Cu2 In2 Mg1 S5 in C2221; TASK; calculated difference between the minimum direct gap and the fundamental gap with the TASK functional 0.00 eV
spinel cadmium indium sulfide; PBEsol, with HSE06's band energies; relative contribution of acoustic phonons to the resistivity for conduction electrons, to the nearest 5 per cent 0.00 %; τm (electrons) 48 fs; mobility of electrons along the most favourable axis, calculated with full matrix elements 550 cm²/Vs; magnitude of the thermoelectric power α for electron doping of 10¹⁸ cm⁻³ within that model 210 uV/K; electron density-of-states effective mass (HSE06) 0.15 m_e; weighted electron mobility μ(m*_DOS/me)^(3/2) 31 cm²/Vs
C4 Ta3 Zr1 in I4/mmm; G0W0 from r²SCAN; τe at 2 eV (G₀W₀) 10.0 fs; electron λ_inel (2 eV, G₀W₀) 7.2 nm; electron λ_inel (5 eV, G₀W₀) 1.3 nm; hot-hole lifetime at 2 eV (G0W0) 15.5 fs; G0W0 hole inelastic mean free path at 2 eV 11.7 nm
half-Heusler zirconium nickel tin in F-43m; r²SCAN+rVV10; lattice thermal conductivity along the a axis at room temperature from the Boltzmann transport equation with r2SCAN 18.44 W/(m·K); b-axis lattice thermal conductivity at room temperature from the Boltzmann transport equation with r2SCAN 18.44 W/(m·K); c-axis κ_lat at room temperature from first-principles Boltzmann transport (r²SCAN) 18.44 W/(m·K); κ-weighted median phonon MFP (r2SCAN, BTE, 300 K) 48.4 nm; average LTC at room temperature excluding isotope scattering, from r2SCAN Boltzmann transport calculations 20.54 W/(m·K); Γ_4ph/Γ_total of heat-carrying phonons (r2SCAN+vdW, 300 K) 3.88 %; vs lab value: thermal conductivity = 17.2 W/(m K) (half-Heusler, 298 K, annealed one week), thermal conductivity = 9 W/(m K) (MgAgAs type, 298 K, approximate value)
rutile TiO2 in P42/mnm; r²SCAN; electronic part of the relative permittivity at the r²SCAN level 6.99; vs lab value: electronic permittivity = 7 (rutile, single crystal, direction not clearly stated)
Bi2 Sn1 Sr2 in Immm; r²SCAN+rVV10; median-to-maximum ratio of the plasma frequencies along the three principal axes 0.67; solar absorption efficiency of a flat surface 51 %; visible light transmission (VLT) at 200 nm film thickness 0.00 %; Q_LSP (−ε′/ε″) at 555 nm 0.00; reflectance (555 nm) 51 %; variation of reflectance R with polarisation at 555 nm 39 points
Hg2 Mg3 Se5 in Imm2; r²SCAN; bulk elastic modulus 49 GPa
ruthenium diboride in P6/mmm; r²SCAN; magnetization M 0.0 μ_B/atom